DFT results

RbSe2Y [R-3m, #166]
functional: PBEsol
E_form: -1.76 eV atom⁻¹

NiSe [Fm-3m, #225]
functional: PBEsol
calculated band gap Eg: 0.00 eV

Sc2Zr2Au [I4/mmm]
functional: MACE-MPA-0 (machine-learned potential)
single-crystal elastic constant C44: 46.66 GPa
νH: 0.315
polycrystalline longitudinal sound velocity: 4.047 km/s
polycrystalline shear wave velocity: 2.104 km/s
Debye temperature from elastic wave velocities: 250.0 K

SnZr2 [Cmmm, #65]
functional: HSE06
bulk modulus B: 109 GPa